DFT results

compound; case; theory; remark; result
low-density amorphous InGaZnO4 (5.53 g/cm³); "In atom (neighbours O at 2.03, 2.10, 2.12, 2.15 and 2.21 Å; nearest metal Ga at 2.91 Å; 3.0 Å from the defect) at an O vacancy (charge +1; the missing O was bonded to 3 In and 1 Ga; nearest metals Ga at 2.2 Å, In at 2.3 Å, In at 2.4 Å, In at 2.8 Å and In at 3.0 Å)"; r²SCAN; "a learned potential made the glass; this form is never the stable one in HSE06"; "s contribution to the local spin moment in the PAW sphere -0.001 electrons; p-orbital spin population in the atom's PAW sphere -0.001 electrons; d contribution to the atomic spin moment inside the PAW sphere 0.000 electrons"
alpha-quartz SiO2; V_O-V_O associate, charge +1, spin 1/2, about C1 symmetry, nucleus: O with 2 Si at 1.61 to 1.64 Å, 1.64 Å from the atom with the most spin, the lower in isotropic coupling's size of 2 such; HSE06; this charge is never the stable one; "a_iso(¹⁷O) -20.1 MHz; ¹⁷O anisotropic HFCC A_aniso (A∥ = A_iso + 2A_aniso) -10.7 MHz; quadrupolar coupling constant χ of oxygen-17 -5.48 MHz; EFG asymmetry (V_xx − V_yy)/V_zz 0.23; Voronoi spin population of the atom 0.065 electrons; atomic s spin population ρ_s (PAW sphere) 0.003 electrons"